Simulation summary

Ru(acac)2(CO)2 adsorbed on Al-terminated RuAl(100) precovered with 1.9 acac per nm², 1.61 nm² cell, acac: acetylacetonate by r2SCAN+rVV10//rev-vdW-DF2 (remark: the same calculation in rev-vdW-DF2 missed its lab check on clean surfaces; an adsorbed state may be short-lived) → binding energy to the surface (negative if bound) -3.80 eV
N2 on the Rh(111) surface at a hexafluoroacetylacetonate precoverage of 1.3 nm⁻², 1.57 nm² cell, hfac: hexafluoroacetylacetonate by rev-vdW-DF2 (remark: this method missed its lab check on clean surfaces) → binding energy to the surface (negative if bound) -0.70 eV
Cu(hfac)(cod) adsorbed on Al-terminated θ-CuAl2(001) precovered with 21.9 Cu per nm², 1.83 nm² cell, cod: 1,5-cyclooctadiene, hfac: hexafluoroacetylacetonate by rev-vdW-DF2 (remark: this method missed its lab check on clean surfaces; the surface itself rearranges; the layer rearranges into a lower form than its reference; an adsorbed state may be short-lived; it may split as it lands; the layer is metastable) → binding energy to the surface (negative if bound) -2.08 eV
SiMeCl3 adsorbed on Si(111), with one H on each top Si atom, intact molecule, surface coverage 0.87 nm^-2 by rev-vdW-DF2//r2SCAN+rVV10 (remark: not checked against measurements) → ΔE_ads (negative means binding) -0.29 eV
Ta(NMe2)5 adsorbed on bare GaAs(110), intact molecule, surface coverage 0.74 nm^-2 by r2SCAN+rVV10 (remark: this method missed its lab check) → ΔE_ads (negative means binding) -1.37 eV